Simulation summary

HSE06 on r²SCAN geometries run on amorphous InGaZnO_x (In/Ga/Zn molar ratio 4/2/3), O atom (neighbours Ga at 1.86 Å (which has 3 O), In at 2.10 Å (5 O), In at 2.32 Å (5 O), In at 2.54 Å (6 O); 2.24 Å from the defect) at an O vacancy (charge +1; the missing O was bonded to 2 In and 1 Ga; nearest metals Ga at 1.7 Å, In at 2.0 Å, In at 2.1 Å, In at 3.1 Å and Ga at 3.2 Å) (remark: a learned potential made the glass; this form is never the stable one in HSE06) finished: net s spin on the atom (in its PAW sphere) = 0.008 electrons, net p spin on the atom (in its PAW sphere) = 0.044 electrons
r2SCAN run on low-density a-InGaZnO4 (ρ = 4.75 g/cm³), O atom (neighbours Ga at 1.86 Å (which has 4 O), In at 2.15 Å (5 O), In at 2.30 Å (5 O), In at 2.30 Å (4 O); 3.57 Å from the defect) at an O vacancy holding one H (charge 0; as H on metal; the missing O was bonded to 1 In, 1 Ga and 1 Zn; nearest metals Zn at 1.7 Å, Ga at 1.9 Å, In at 2.8 Å, Ga at 3.2 Å and Zn at 3.7 Å) (remark: a learned potential made the glass; it may ionize in a larger cell; this form is never the stable one in HSE06) finished: net s spin on the atom (in its PAW sphere) = 0.008 electrons, net p spin on the atom (in its PAW sphere) = 0.036 electrons
LAK on r²SCAN geometries run on amorphous In-Ga-Zn oxide (In:Ga:Zn = 5:1:3), In atom (neighbours O at 2.03, 2.12, 2.20, 2.22 and 2.25 Å; nearest metal Zn at 3.14 Å; 2.03 Å from the defect) at an O vacancy holding one H (charge 0; as H on metal; the missing O was bonded to 2 In, 1 Ga and 1 Zn; nearest metals In at 2.0 Å, In at 2.0 Å, In at 2.6 Å, In at 3.3 Å and Ga at 3.5 Å) (remark: a learned potential made the glass; the structure isn't a minimum in HSE06; it may ionize in a larger cell; this form is never the stable one in HSE06) finished: net s spin on the atom (in its PAW sphere) = 0.032 electrons, net p spin on the atom (in its PAW sphere) = 0.028 electrons, net d spin on the atom (in its PAW sphere) = 0.009 electrons
LAK on r²SCAN geometries run on gallium zinc oxide (amorphous, 1 Ga per 2 Zn), Zn atom (neighbours O at 1.91, 1.96, 1.99 and 2.03 Å; nearest metal Zn at 2.94 Å; 4.34 Å from the defect) at an O vacancy (charge +1; the missing O was bonded to 1 Ga and 3 Zn; nearest metals Ga at 2.0 Å, Zn at 2.2 Å, Zn at 2.3 Å, Zn at 2.7 Å and Zn at 3.3 Å) (remark: a learned potential made the glass; this form is never the stable one in HSE06) finished: net s spin on the atom (in its PAW sphere) = 0.002 electrons, net p spin on the atom (in its PAW sphere) = 0.002 electrons, net d spin on the atom (in its PAW sphere) = 0.002 electrons
HSE06 on r²SCAN geometries run on indium zinc oxide (amorphous, 1 In per 2 Zn), H atom (neighbours Zn at 1.70 Å (which has 4 O), In at 1.96 Å (4 O); nearest O at 2.17 and 2.39 Å) at interstitial H (charge 0; as H on metal; nearest metals Zn at 1.7 Å, In at 2.0 Å, Zn at 2.3 Å, In at 2.8 Å and In at 2.9 Å) (remark: a learned potential made the glass; the structure isn't a minimum in HSE06; this form is never the stable one in HSE06) finished: net s spin on the atom (in its PAW sphere) = 0.179 electrons
HSE06 on r²SCAN geometries run on amorphous In-Ga oxide (In:Ga = 1:2), In atom (neighbours O at 2.03, 2.06, 2.08 and 2.14 Å; nearest metal Ga at 3.00 Å; 2.37 Å from the defect) at an O vacancy (charge +1; the missing O was bonded to 1 In and 2 Ga; nearest metals Ga at 1.5 Å, Ga at 1.9 Å, In at 2.4 Å, Ga at 3.5 Å and Ga at 3.5 Å) (remark: a learned potential made the glass; this form is never the stable one in HSE06) finished: net s spin on the atom (in its PAW sphere) = 0.005 electrons, net p spin on the atom (in its PAW sphere) = 0.006 electrons, net d spin on the atom (in its PAW sphere) = 0.004 electrons
LAK on r²SCAN geometries run on amorphous InGaZnO_x (In/Ga/Zn molar ratio 1/3/2), Zn atom (neighbours O at 1.88, 1.94, 1.95 and 2.36 Å; nearest metal Ga at 2.96 Å; 4.4 Å from the defect) at an O vacancy (charge +1; the missing O was bonded to 3 Ga; nearest metals Ga at 1.9 Å, Ga at 1.9 Å, Ga at 2.1 Å, Ga at 3.5 Å and Ga at 3.6 Å) (remark: a learned potential made the glass; this form is never the stable one in HSE06) finished: net s spin on the atom (in its PAW sphere) = 0.004 electrons, net p spin on the atom (in its PAW sphere) = 0.002 electrons, net d spin on the atom (in its PAW sphere) = 0.002 electrons
LAK on r²SCAN geometries run on amorphous InGaZnO_x (In/Ga/Zn molar ratio 2/1/2), In atom (neighbours O at 2.04, 2.14, 2.14, 2.27 and 2.29 Å; nearest metal In at 3.28 Å; 2.6 Å from the defect) at an O vacancy (charge +1; the missing O was bonded to 2 In, 1 Ga and 1 Zn; nearest metals Zn at 1.9 Å, In at 2.2 Å, Ga at 2.4 Å, In at 2.6 Å and Zn at 3.1 Å) (remark: a learned potential made the glass; it may ionize in a larger cell; this form is never the stable one in HSE06) finished: net s spin on the atom (in its PAW sphere) = 0.007 electrons, net p spin on the atom (in its PAW sphere) = 0.002 electrons, net d spin on the atom (in its PAW sphere) = 0.002 electrons
LAK on r²SCAN geometries run on gallium zinc oxide (amorphous, 1 Ga per 5 Zn), O atom (neighbours Ga at 1.82 Å (which has 4 O), Zn at 1.95 Å (3 O), Zn at 1.99 Å (4 O); 2.47 Å from the defect) at an O vacancy (charge +1; the missing O was bonded to 1 Ga and 3 Zn; nearest metals Zn at 1.4 Å, Zn at 2.1 Å, Zn at 2.2 Å, Ga at 2.3 Å and Zn at 3.4 Å) (remark: a learned potential made the glass; this form is never the stable one in HSE06) finished: net s spin on the atom (in its PAW sphere) = 0.003 electrons, net p spin on the atom (in its PAW sphere) = 0.038 electrons
LAK on r²SCAN geometries run on amorphous InGaZnO_x (In/Ga/Zn molar ratio 2/1/1), In atom (neighbours O at 2.05, 2.06, 2.07, 2.12 and 2.48 Å; nearest metal Ga at 3.09 Å; 2.77 Å from the defect) at interstitial H (charge 0; as H on metal; nearest metals Zn at 1.7 Å, In at 2.1 Å, Zn at 2.6 Å, In at 2.8 Å and In at 3.0 Å) (remark: a learned potential made the glass; the structure isn't a minimum in HSE06; this form is never the stable one in HSE06) finished: net s spin on the atom (in its PAW sphere) = -0.002 electrons, net p spin on the atom (in its PAW sphere) = -0.002 electrons, net d spin on the atom (in its PAW sphere) = -0.001 electrons
r2SCAN run on gallium zinc oxide (amorphous, 2 Ga per 1 Zn), Zn atom (neighbours O at 1.95, 1.96, 2.03 and 2.46 Å; nearest metal Zn at 3.01 Å; 2.07 Å from the defect) at an O vacancy holding one H (charge 0; as H on metal; the missing O was bonded to 2 Ga and 2 Zn; nearest metals Ga at 1.9 Å, Zn at 2.1 Å, Ga at 2.1 Å, Zn at 3.2 Å and Ga at 3.2 Å) (remark: a learned potential made the glass; this form is never the stable one in HSE06) finished: net s spin on the atom (in its PAW sphere) = 0.012 electrons, net p spin on the atom (in its PAW sphere) = 0.012 electrons, net d spin on the atom (in its PAW sphere) = 0.006 electrons
HSE06 on r²SCAN geometries run on amorphous InGaZnO_x (In/Ga/Zn molar ratio 1/3/6), O atom (neighbours Ga at 1.88 Å (which has 3 O), Zn at 2.04 Å (4 O), Zn at 2.10 Å (4 O), Zn at 2.16 Å (5 O); 3.1 Å from the defect) at an O vacancy (charge +1; the missing O was bonded to 1 Ga and 2 Zn; nearest metals Zn at 1.7 Å, Ga at 1.7 Å, Zn at 2.3 Å, Zn at 2.6 Å and Ga at 3.3 Å) (remark: a learned potential made the glass; this form is never the stable one in HSE06) finished: net s spin on the atom (in its PAW sphere) = 0.004 electrons, net p spin on the atom (in its PAW sphere) = 0.064 electrons
HSE06 on r²SCAN geometries run on amorphous InGaZnO_x (In/Ga/Zn molar ratio 5/1/6), O atom (neighbours Ga at 1.80 Å (which has 3 O), Zn at 2.08 Å (5 O), Zn at 2.13 Å (4 O); 2.07 Å from the defect) at an O vacancy (charge +1; the missing O was bonded to 1 In, 1 Ga and 2 Zn; nearest metals Ga at 1.6 Å, In at 2.1 Å, Zn at 2.2 Å, Zn at 2.9 Å and Zn at 2.9 Å) (remark: a learned potential made the glass; it may ionize in a larger cell; this form is never the stable one in HSE06) finished: net s spin on the atom (in its PAW sphere) = 0.005 electrons, net p spin on the atom (in its PAW sphere) = 0.083 electrons
LAK on r²SCAN geometries run on amorphous InGaZnO_x (In/Ga/Zn molar ratio 10/1/1), In atom (neighbours O at 2.17, 2.18, 2.18, 2.23, 2.25 and 2.27 Å; nearest metal In at 3.08 Å; 4.69 Å from the defect) at an O vacancy (charge +1; the missing O was bonded to 3 In; nearest metals In at 2.0 Å, In at 2.2 Å, In at 2.3 Å, In at 3.1 Å and In at 3.6 Å) (remark: a learned potential made the glass; it may ionize in a larger cell; this form is never the stable one in HSE06) finished: net s spin on the atom (in its PAW sphere) = 0.004 electrons, net p spin on the atom (in its PAW sphere) = 0.001 electrons, net d spin on the atom (in its PAW sphere) = 0.000 electrons
LAK on r²SCAN geometries run on non-crystalline Ga2O3, Ga atom (neighbours O at 1.88, 1.90, 1.90 and 1.99 Å; nearest metal Ga at 2.76 Å; 2.0 Å from the defect) at an O vacancy (charge +1; the missing O was bonded to 3 Ga; nearest metals Ga at 1.7 Å, Ga at 2.0 Å, Ga at 2.8 Å, Ga at 3.1 Å and Ga at 3.4 Å) (remark: a learned potential made the glass; it may ionize in a larger cell; this form is never the stable one in HSE06) finished: net s spin on the atom (in its PAW sphere) = 0.056 electrons, net p spin on the atom (in its PAW sphere) = 0.037 electrons, net d spin on the atom (in its PAW sphere) = 0.011 electrons
r2SCAN run on indium zinc oxide (amorphous, 1 In per 1 Zn), In atom (neighbours O at 2.16, 2.19, 2.22, 2.22, 2.25 and 2.31 Å; nearest metal Zn at 3.33 Å; 5.82 Å from the defect) at an O vacancy (charge +1; the missing O was bonded to 4 In; nearest metals In at 1.9 Å, In at 2.2 Å, In at 2.7 Å, In at 2.7 Å and Zn at 3.1 Å) (remark: a learned potential made the glass; it may ionize in a larger cell; this form is never the stable one in HSE06) finished: net s spin on the atom (in its PAW sphere) = 0.003 electrons, net p spin on the atom (in its PAW sphere) = 0.001 electrons, net d spin on the atom (in its PAW sphere) = 0.000 electrons
r2SCAN run on amorphous Ga-Zn oxide (Ga:Zn = 1:1), O atom (neighbours Ga at 1.90 Å (which has 4 O), Ga at 1.91 Å (3 O), Zn at 2.05 Å (4 O), Zn at 2.30 Å (5 O); 2.41 Å from the defect) at an O vacancy (charge +1; the missing O was bonded to 2 Ga and 1 Zn; nearest metals Ga at 1.6 Å, Ga at 1.8 Å, Zn at 2.5 Å, Ga at 3.0 Å and Zn at 3.3 Å) (remark: a learned potential made the glass; this form is never the stable one in HSE06) finished: net s spin on the atom (in its PAW sphere) = 0.008 electrons, net p spin on the atom (in its PAW sphere) = 0.049 electrons
r2SCAN run on amorphous InGaZnO_x (In/Ga/Zn molar ratio 1/1/2), Ga atom (neighbours O at 1.83, 1.83, 1.85 and 1.89 Å; nearest metal Ga at 2.87 Å; 2.71 Å from the defect) at interstitial H (charge 0; as H on metal; nearest metals Zn at 1.8 Å, Ga at 2.7 Å, Zn at 2.9 Å, In at 2.9 Å and In at 3.2 Å) (remark: a learned potential made the glass; the structure isn't a minimum in HSE06; this form is never the stable one in HSE06) finished: net s spin on the atom (in its PAW sphere) = -0.001 electrons, net p spin on the atom (in its PAW sphere) = -0.002 electrons, net d spin on the atom (in its PAW sphere) = 0.000 electrons
LAK on r²SCAN geometries run on amorphous In-Zn oxide (In:Zn = 1:5), Zn atom (neighbours O at 1.95, 2.01, 2.04 and 2.05 Å; nearest metal Zn at 2.78 Å; 2.26 Å from the defect) at an O vacancy holding one H (charge 0; as H on metal; the missing O was bonded to 1 In and 2 Zn; nearest metals In at 1.7 Å, Zn at 2.2 Å, Zn at 2.5 Å, Zn at 2.6 Å and Zn at 3.1 Å) (remark: a learned potential made the glass; this form is never the stable one in HSE06) finished: net s spin on the atom (in its PAW sphere) = -0.001 electrons, net p spin on the atom (in its PAW sphere) = -0.001 electrons, net d spin on the atom (in its PAW sphere) = 0.002 electrons
LAK on r²SCAN geometries run on amorphous In-Ga oxide (In:Ga = 1:5), O atom (neighbours Ga at 1.84 Å (which has 4 O), Ga at 1.99 Å (5 O), In at 2.19 Å (5 O); H at 1.93 Å; 1.93 Å from the defect) at interstitial H (charge 0; as H on metal; nearest metals Ga at 2.1 Å, Ga at 2.2 Å, Ga at 2.9 Å, Ga at 2.9 Å and In at 3.1 Å) (remark: a learned potential made the glass; the structure isn't a minimum in HSE06; this form is never the stable one in HSE06) finished: net s spin on the atom (in its PAW sphere) = 0.009 electrons, net p spin on the atom (in its PAW sphere) = 0.190 electrons
LAK on r²SCAN geometries run on indium gallium oxide (amorphous, 2 In per 1 Ga), In atom (neighbours O at 2.09, 2.12, 2.16, 2.23 and 2.24 Å; nearest metal Ga at 3.16 Å; 4.3 Å from the defect) at an O vacancy (charge +1; the missing O was bonded to 1 In and 2 Ga; nearest metals Ga at 1.8 Å, Ga at 2.1 Å, In at 2.3 Å, In at 3.1 Å and In at 3.5 Å) (remark: a learned potential made the glass; it may ionize in a larger cell; this form is never the stable one in HSE06) finished: net s spin on the atom (in its PAW sphere) = 0.003 electrons, net p spin on the atom (in its PAW sphere) = 0.000 electrons, net d spin on the atom (in its PAW sphere) = 0.000 electrons
LAK on r²SCAN geometries run on amorphous InGaZnO_x (In/Ga/Zn molar ratio 2/3/1), O atom (neighbours Ga at 1.84 Å (which has 3 O), In at 2.06 Å (6 O), Zn at 2.10 Å (5 O); 3.15 Å from the defect) at an O vacancy (charge +1; the missing O was bonded to 2 In and 2 Ga; nearest metals Ga at 1.9 Å, In at 2.3 Å, Ga at 2.5 Å, In at 2.8 Å and In at 3.6 Å) (remark: a learned potential made the glass; it may ionize in a larger cell; this form is never the stable one in HSE06) finished: net s spin on the atom (in its PAW sphere) = 0.005 electrons, net p spin on the atom (in its PAW sphere) = 0.053 electrons
HSE06 on r²SCAN geometries run on indium zinc oxide (amorphous, 5 In per 1 Zn), In atom (neighbours O at 2.03, 2.09, 2.13, 2.16 and 2.23 Å; H at 2.03 Å; nearest metal In at 3.17 Å; 2.03 Å from the defect) at interstitial H (charge 0; as H on metal; nearest metals In at 2.0 Å, In at 2.1 Å, Zn at 3.1 Å, In at 3.2 Å and In at 3.5 Å) (remark: a learned potential made the glass; the structure isn't a minimum in HSE06; this form is never the stable one in HSE06) finished: net s spin on the atom (in its PAW sphere) = -0.013 electrons, net p spin on the atom (in its PAW sphere) = -0.005 electrons, net d spin on the atom (in its PAW sphere) = 0.021 electrons
LAK on r²SCAN geometries run on amorphous In-Ga-Zn oxide (In:Ga:Zn = 3:1:2), O atom (neighbours Ga at 1.88 Å (which has 4 O), Zn at 1.96 Å (4 O), In at 2.22 Å (6 O), In at 2.33 Å (5 O); 4.13 Å from the defect) at an O vacancy holding one H (charge 0; as H on metal; the missing O was bonded to 2 In, 1 Ga and 1 Zn; nearest metals Zn at 1.9 Å, Ga at 2.0 Å, In at 2.1 Å, In at 2.2 Å and Ga at 3.7 Å) (remark: a learned potential made the glass; it may ionize in a larger cell; this form is never the stable one in HSE06) finished: net s spin on the atom (in its PAW sphere) = 0.006 electrons, net p spin on the atom (in its PAW sphere) = 0.037 electrons
r2SCAN run on amorphous InGaZnO_x (In/Ga/Zn molar ratio 1/4/1), H atom (neighbours Zn at 1.74 Å (which has 4 O), Zn at 1.76 Å (4 O); nearest O at 2.28 and 2.42 Å) with the most spin in its sphere at interstitial H (charge 0; as H on metal; nearest metals Zn at 1.7 Å, Zn at 1.8 Å, Ga at 2.9 Å, Ga at 3.0 Å and In at 3.1 Å) (remark: a learned potential made the glass; the structure isn't a minimum in HSE06; this form is never the stable one in HSE06) finished: net s spin on the atom (in its PAW sphere) = 0.197 electrons
LAK on r²SCAN geometries run on amorphous InGaZnO_x (In/Ga/Zn molar ratio 1/2/1), Ga atom (neighbours O at 1.84, 1.86, 1.90, 1.97 and 2.24 Å; nearest metal Zn at 2.95 Å; 4.84 Å from the defect) at an O vacancy (charge +1; the missing O was bonded to 2 Ga and 1 Zn; nearest metals Ga at 1.7 Å, Zn at 2.0 Å, Ga at 2.6 Å, Zn at 3.4 Å and Ga at 3.5 Å) (remark: a learned potential made the glass; this form is never the stable one in HSE06) finished: net s spin on the atom (in its PAW sphere) = 0.005 electrons, net p spin on the atom (in its PAW sphere) = 0.004 electrons, net d spin on the atom (in its PAW sphere) = 0.001 electrons